Crystal, Case, Method, Remark, Result
reaction Ru(chd)(CO)3* + O* → Ru(CO)3* + cyclo[CH(O)CH2CH2CHCHCH]* on Ru(10-15), "chd: 1,3-cyclohexadiene", r2SCAN+rVV10//rev-vdW-DF2, "the same calculation in rev-vdW-DF2 missed its lab check; the barrier may be far too high, as the path may not begin at the reactant's lowest pose; only an estimate, as no saddle converged", ΔE‡ from the separately adsorbed reactants 3.17 eV
single Na atom on free-standing ML 1H-WS₂ with one empty S column, as adsorbed, r2SCAN+rVV10, -, shortest Na-S distance 3.21 angstrom
bare Ni(111), "ordered monolayer of the thiol C6HF5S (R-SH → RS* + ½ H2, R = pentafluorophenyl), 2.75 molecules per nm², 1 per cell", rev-vdW-DF2, not checked against measurements; uncertain by about 0.2 μB; a lower structure may have been missed, coating-induced spin moment change of the ferromagnetic slab -0.8 μB per molecule
amorphous gallium-zinc oxide (1:5 Ga:Zn), "Zn atom (bonded to 4 O at 1.96 to 2.06 Å) (the highest in coupling of 3 such), defect-free quenched configuration #4", r2SCAN, such values missed their lab check; a learned potential made the glass, ⁶⁷Zn quadrupole coupling C_Q (eQV_zz/h) 22.4 MHz; asymmetry parameter of the nuclear quadrupole interaction 0.45